{"formula": "Au1 Ga1 Te2", "sg": "I-42d", "xc": "PBEsol", "C44 [GPa]": 27.71, "highest Γ-point phonon frequency of the simulation cell [1/cm]": 199.0, "ν (Hill average)": 0.334, "polycrystalline P-wave velocity [km/s]": 3.350, "isotropic aggregate VS [km/s]": 1.673, "Debye temperature from elastic constants [K]": 180.9}
{"formula": "Be1 S5 Zn4(11-20) slab", "sg": "R3m", "case": "thickness t = 7.4 Å", "xc": "PBEsol", "γ_surf [J/m^2]": 0.49}
{"formula": "Hf6ZrTiN2", "sg": "Fm-3m", "xc": "HSE06", "atomic volume [Å^3/atom]": 18.0}
{"formula": "Ga3 Mn2 Ti1", "case": "(100) slab, approximately 8 Å in thickness, {110}-oriented with respect to the parent tetragonal axes", "xc": "PBEsol", "remark": "doubtful", "magnetic moment per atom [μB per atom]": 0.77}